{"formula": "(10-1)-oriented monoclinic Ca3 Cu1 Sr1 surface", "sg": "P2_1/m, #11", "case": "Ca termination above Ca and Sr", "xc": "r2SCAN", "surface energy [J/m2]": 0.4}
{"formula": "(131)-oriented monoclinic Hf1 P3 Sc2 surface", "sg": "C2/m, #12", "case": "Hf1 P3 Sc2 termination above Hf1 P3 Sc2", "xc": "r2SCAN", "surface energy [J/m2]": 0.8}
{"formula": "tokyoite (Ba2MnV2O8(OH))", "case": "(001) face, 2 O termination above Ba", "xc": "r2SCAN+U", "surface energy [J/m2]": 0.7}
{"formula": "Sr4NiO6", "sg": "R-3c", "case": "(10-11) surface, ending in half a plane of Ni over O", "xc": "r2SCAN+U", "surface energy [J/m2]": 1.4}
{"formula": "(100)-oriented orthorhombic P2 W1 surface", "sg": "Cmc2_1, #36", "case": "a half-occupied layer of P2 W1 termination above P2 W1", "xc": "r2SCAN", "surface energy [J/m2]": 2.2}
{"formula": "(131)-oriented monoclinic Cr1 Mg5 S6 surface", "sg": "C2/m, #12", "case": "Cr1 Mg5 S6 termination above Cr1 Mg5 S6", "xc": "r2SCAN", "surface energy [J/m2]": 0.4}
{"formula": "CrWF6", "sg": "R-3", "case": "(10-14) surface, ending in F over F and CrWF2", "xc": "r2SCAN+U", "surface energy [J/m2]": 0.9}
{"formula": "(100)-oriented cubic Rh2 Y1 surface", "sg": "Fd-3m, #227", "case": "a half-occupied layer of Rh termination above Y", "xc": "r2SCAN", "surface energy [J/m2]": 2.0}
{"formula": "Y6GaAl2", "sg": "Immm", "case": "(101) surface, ending in half a plane of Ga over Y", "xc": "r2SCAN", "surface energy [J/m2]": 1.2}
{"formula": "(100)-oriented orthorhombic Dy2 S5 Zr1 surface", "sg": "Pnma, #62", "case": "a half-occupied layer of Zr2S2 termination above 2 S", "xc": "r2SCAN", "surface energy [J/m2]": 1.0}
{"formula": "(114)-oriented tetragonal Hf1 O4 Zr1 surface", "sg": "I4_1/a, #88", "case": "4 O termination above HfZr", "xc": "r2SCAN", "surface energy [J/m2]": 1.3}
{"formula": "(010)-oriented orthorhombic C2 Ni1 Ti4 surface", "sg": "Cmcm, #63", "case": "a half-occupied layer of Ti termination above Ti", "xc": "r2SCAN", "surface energy [J/m2]": 2.9}
{"formula": "(110)-oriented tetragonal Mg1 Sn1 Tb1 surface", "sg": "I4/mmm, #139", "case": "a half-occupied layer of Mg termination above TbSn", "xc": "r2SCAN", "surface energy [J/m2]": 1.0}
{"formula": "TaCo4Ga3", "sg": "I4/mmm", "case": "(100) surface, ending in TaCo4Ga3 over TaCo4Ga3", "xc": "r2SCAN", "surface energy [J/m2]": 2.0}
{"formula": "(11-20)-oriented rhombohedral As1 F6 K1 surface", "sg": "R-3m, #166", "case": "2 F termination above KAsF2", "xc": "r2SCAN", "surface energy [J/m2]": 0.1}
{"formula": "(111)-oriented orthorhombic Mn2B surface", "sg": "Fddd, #70", "case": "Mn termination above 2 Mn", "xc": "r2SCAN", "surface energy [J/m2]": 2.7}
{"formula": "(001)-oriented tetragonal Er1 Si1 Ti1 surface", "sg": "P4/nmm, #129", "case": "Er termination above Si", "xc": "r2SCAN", "surface energy [J/m2]": 0.9}
{"formula": "(010)-oriented monoclinic Mn1 O11 P3 Sr2 surface", "sg": "P2_1/c, #14", "case": "Sr (out of SrMnPO3) termination above O, O (out of PO3), O, PO2 (out of PO3), MnPO (out of SrMnPO) and 2 O", "xc": "r2SCAN+U", "surface energy [J/m2]": 0.7}
{"formula": "(100)-oriented monoclinic Pd2 Rh1 Te4 surface", "sg": "C2/m, #12", "case": "Pd termination above Te", "xc": "r2SCAN", "surface energy [J/m2]": 0.2}
{"formula": "(001)-oriented orthorhombic B2 Ca1 H14 N2 surface", "sg": "Pbcn, #60", "case": "H termination above H and N", "xc": "r2SCAN+rVV10", "surface energy [J/m2]": 0.2}
{"formula": "Ag2ZnFeF7", "sg": "Imma", "case": "(010) surface, ending in half a plane of F over half a plane of AgZn, half a plane of F and 2 F", "xc": "r2SCAN+U", "surface energy [J/m2]": 0.5}
{"formula": "(001)-oriented infinite-layer SrCuO2 surface", "sg": "P4/mmm, #123", "case": "a half-occupied layer of Sr termination above CuO2", "xc": "r2SCAN", "surface energy [J/m2]": 1.3}
{"formula": "(100)-oriented tetragonal Se4 Ti5 surface", "sg": "I4/m, #87", "case": "Se termination above Ti", "xc": "r2SCAN", "surface energy [J/m2]": 0.7}
{"formula": "(001)-oriented tetragonal H7 Mg2 Sm1 surface", "sg": "P4_12_12, #92", "case": "a half-occupied layer of H termination above Mg, H, SmH3, H, Mg, 2 H, Mg, H, SmH3, H, Mg, 2 H, Mg, H, SmH3, H, Mg and 2 H", "xc": "r2SCAN", "surface energy [J/m2]": 0.6}
{"formula": "(201)-oriented orthorhombic Sc4 Se1 Te3 surface", "sg": "Cmmm, #65", "case": "Sc termination above Sc2Te3Se", "xc": "r2SCAN", "surface energy [J/m2]": 0.4}
{"formula": "(10-12)-oriented trigonal Bi1 O6 Ru2 surface", "sg": "P-31m, #162", "case": "O termination above Ru", "xc": "r2SCAN", "surface energy [J/m2]": 0.9}
{"formula": "(101)-oriented D022 VPt3 surface", "sg": "I4/mmm, #139", "case": "a half-occupied layer of V termination above Pt", "xc": "r2SCAN", "surface energy [J/m2]": 2.4}
{"formula": "(100)-oriented orthorhombic Cu2 Hg1 Se4 Sn1 surface", "sg": "Pmn2_1, #31", "case": "a half-occupied layer of Cu2Se2 termination above HgSnSe2, Cu2Se2 and HgSnSe2", "xc": "r2SCAN+rVV10", "surface energy [J/m2]": 0.6}
{"formula": "Ba5SrO6", "sg": "C2/m", "case": "(010) surface, ending in Ba2O2 over BaSrO2", "xc": "r2SCAN", "surface energy [J/m2]": 0.8}
{"formula": "(011)-oriented orthorhombic Cs1 S4 Si1 Sm1 surface", "sg": "P2_12_12_1, #19", "case": "a half-occupied layer of S termination above a half-occupied layer of Sm, S, Si, a half-occupied layer of S and S", "xc": "r2SCAN+rVV10", "surface energy [J/m2]": 0.4}
{"formula": "(100)-oriented orthorhombic Br1 K1 O4 surface", "sg": "Pnma, #62", "case": "O (out of 3 O) termination above Br, 2 O (out of 3 O), K, O, O, K and 3 O", "xc": "r2SCAN", "surface energy [J/m2]": 0.2}
{"formula": "(10-2)-oriented triclinic Ag2 F5 surface", "sg": "P-1, #2", "case": "F termination above F and F", "xc": "r2SCAN", "surface energy [J/m2]": 0.3}